Calculated properties

| Formula | Case | Method | Remark | Si 2p core-level shift with respect to the mean binding energy in the silicon interior [eV] |
|---|---|---|---|---|
| SiO2/Si(110) interface | Si atom (bonded to 1 H at 1.47 Å, 2 O at 1.62 to 1.63 Å and 1 Si at 2.34 Å; 1.4 Å into the amorphous SiO2 from the interface) in a stack | r2SCAN ΔSCF on HSE06 geometries | atoms' shifts narrowly missed their lab check; one small model of the interface; the frozen core made Si's shifts 12% too large in test molecules; includes this model's interface dipole | 1.99 |